First-principles data

Crystal	Case	Theory	Remark	Result
the reaction HF* → F* + H* on Ir(211) precovered with 14.6 F per nm²	1.09 nm² cell	harmonic transition-state theory on rev-vdW-DF2	this method missed its lab check on clean surfaces' barriers; the layer rearranges into a higher form than its reference, and a lower one may exist; the layer has a lower arrangement that the search missed; only an estimate, as no saddle converged	log10 of the reverse reaction rate per site in s⁻¹ at unit coverages and 300 °C 8.9
Ti(NH3)Cl3* → Ti(NH3)Cl2* + Cl* on N/Ti-terminated TiN(100)	-	harmonic transition-state theory on r2SCAN+rVV10//rev-vdW-DF2	the same calculation in rev-vdW-DF2 missed its lab check on barriers; a lower minimum than the products' lies just after the saddle	log10 of the reverse reaction rate per site in s⁻¹ at unit coverages and 300 °C 11.5
reaction H2O* + I* → HI* + OH* on Si-terminated NiSi2(111)	-	harmonic transition-state theory on optB88-vdW//rev-vdW-DF2	the same calculation in rev-vdW-DF2 missed its lab check on barriers; no saddle was found on the path	log10 of the reverse reaction rate per site in s⁻¹ at unit coverages and 300 °C 12.7
bond scission of adsorbed Ta(CH3)3 that gives Ta(CH3)2* and CH3* on the Si-terminated (10-12) surface of TaSi2	-	harmonic transition-state theory on optB88-vdW//rev-vdW-DF2	the same calculation in rev-vdW-DF2 missed its lab check on barriers	log10 of the reverse reaction rate per site in s⁻¹ at unit coverages and 300 °C 5.2
Si3H8* → SiH3SiH2SiH2* + H* on the Si/Ti-terminated C54-TiSi2(131) surface (lattice parameters a < b < c)	-	harmonic transition-state theory on RPBE//rev-vdW-DF2	a bond is so stretched that an adsorbate may be little more than its pieces; it probably has a faster way to split	log10 of the reverse reaction rate per site in s⁻¹ at unit coverages and 300 °C 6.8
AlH(CH3)(a) → AlH(a) + CH3(a), RhAl(110), Al/Rh termination	-	harmonic transition-state theory on r2SCAN+rVV10//rev-vdW-DF2	the same calculation in rev-vdW-DF2 missed its lab check on barriers; the barrier may be far too high, as the path may not begin at the reactant's lowest pose	log10 of the reverse reaction rate per site in s⁻¹ at unit coverages and 300 °C 7.9
bond scission of adsorbed Si3H8 that gives SiH3SiH2* and SiH3* on the Si-terminated (111) surface of CoSi2	-	harmonic transition-state theory on r2SCAN+rVV10//rev-vdW-DF2	the same calculation in rev-vdW-DF2 missed its lab check on barriers; a bond is so stretched that an adsorbate may be little more than its pieces	log10 of the reverse reaction rate per site in s⁻¹ at unit coverages and 300 °C -14.2
reaction TiCpCl2* + AlH(CH3)2Cl* → TiHCpCl2* + Al(CH3)2Cl* on Al-terminated Al3Ti(110)	-	harmonic transition-state theory on r2SCAN+rVV10//rev-vdW-DF2	the same calculation in rev-vdW-DF2 missed its lab check on barriers; an adsorbate has partly split; may include the slab's own magnetism; a much lower path may exist	log10 of the reverse reaction rate per site in s⁻¹ at unit coverages and 300 °C 1.0
the reaction SiCl4* → SiCl3* + Cl* on W(110)	-	harmonic transition-state theory on RPBE//rev-vdW-DF2	the saddle is mainly another motion than the bond's breaking	log10 of the reverse reaction rate per site in s⁻¹ at unit coverages and 300 °C -10.2; log10 of the reactive sticking coefficient at 300 °C -10.4
reaction Co(tmeda)Cl* → CoCl* + tmeda* on Al/Co-terminated CoAl(110)	tmeda: tetramethylethylenediamine	harmonic transition-state theory on RPBE//rev-vdW-DF2	the program warned about an electronic state; only an estimate, as no saddle converged	log10 of the reverse reaction rate per site in s⁻¹ at unit coverages and 300 °C 8.9
CH3CH2OH* → CH3CHOH* + H* on Rh(111) precovered with 9.9 CO/nm²	surface cell area 1.01 nm²	harmonic transition-state theory on optB88-vdW//rev-vdW-DF2	the same calculation in rev-vdW-DF2 missed its lab check on clean surfaces' barriers; includes a transfer of charge that depends on the cell, and is probably overstated; the barrier may be too high, as the path starts above the reactants' lowest state; the barrier may be too low, as DFT didn't follow the whole path	log10 of the reverse reaction rate per site in s⁻¹ at unit coverages and 300 °C 6.8
I-transfer step from adsorbed SiH2I to the Mo(111) surface, SiH2I* → SiH2* + I*	-	harmonic transition-state theory on rev-vdW-DF2	this method missed its lab check on barriers; no saddle, as the path falls straight to the products; a reactant or product has no intact minimum	log10 of the reverse reaction rate per site in s⁻¹ at unit coverages and 300 °C 0.8
Hf(NH)Cl3(a) → HfCl3(a) + NH(a), HfN(100), Hf/N termination	-	harmonic transition-state theory on r2SCAN+rVV10//rev-vdW-DF2	the same calculation in rev-vdW-DF2 missed its lab check on barriers; the program warned about an electronic state; only an estimate, as no saddle converged	log10 of the reverse reaction rate per site in s⁻¹ at unit coverages and 300 °C 8.7
decomposition of surface-bound O3 to surface-bound O2 and O on Ru(0001) already carrying 5.9 O adatoms per nm²	surface cell area 1.02 nm²	harmonic transition-state theory on rev-vdW-DF2	this method missed its lab check on clean surfaces' barriers; no saddle, as the path falls straight to the products; may be too fast, as any rise to the separated fragments isn't counted; a reactant or product has no intact minimum	log10 of the reverse reaction rate per site in s⁻¹ at unit coverages and 300 °C -7.9
the reaction SiHI2* → SiHI* + I* on Si-terminated TiSi(210) (axes b < c < a)	-	harmonic transition-state theory on r2SCAN+rVV10//rev-vdW-DF2	the same calculation in rev-vdW-DF2 missed its lab check on barriers; the path may not begin at the reactant's pose	log10 of the reverse reaction rate per site in s⁻¹ at unit coverages and 300 °C 11.2
Mo(CO)2* → Mo(CO)* + CO* on the Si-terminated (10-11) surface of hexagonal MoSi2	-	harmonic transition-state theory on optB88-vdW//rev-vdW-DF2	the same calculation in rev-vdW-DF2 missed its lab check on barriers; only an estimate, as no saddle converged	log10 of the reverse reaction rate per site in s⁻¹ at unit coverages and 300 °C 10.5